Simulation summary

Task: estimate the DFT-r2SCAN result for orthorhombic Sc2Zr3Zn3 (Immm).
Answer: mean Bader atomic volume of scandium 14.5 Å^3, mean Bader atomic volume of zirconium 20.6 Å^3 and mean Bader atomic volume of zinc 22.2 Å^3

Task: estimate the r2SCAN+rVV10 result for monoclinic CsLiPbSe2 (C2/m).
Answer: mean Bader atomic volume of cesium 40.1 Å^3, mean Bader atomic volume of lithium 3.7 Å^3, mean Bader atomic volume of lead 33.7 Å^3 and mean Bader atomic volume of selenium 42.5 Å^3

Q: What does DFT-r2SCAN give for barentsite (Na7Al(CO3)2(HCO3)2F4)?
A: The mean Bader atomic volume of sodium is 8.1 Å^3, the mean Bader atomic volume of aluminum is 3.1 Å^3, the mean Bader atomic volume of hydrogen is 1.3 Å^3, the mean Bader atomic volume of carbon is 3.1 Å^3, the mean Bader atomic volume of oxygen is 15.7 Å^3 and the mean Bader atomic volume of fluorine is 14.8 Å^3.

Task: estimate the DFT-r2SCAN result for tetragonal Hf8Pd3In (P4/mmm).
Answer: mean Bader atomic volume of hafnium 18.0 Å^3, mean Bader atomic volume of palladium 22.4 Å^3 and mean Bader atomic volume of indium 25.8 Å^3